DFT results

We ran rVV10 on trigonal W₃ReS₇Te (space group No. 156) and found that its density of electronic states g(E) within roughly 0.4 eV on either side of the Fermi level is 0.164 states/eV per atom.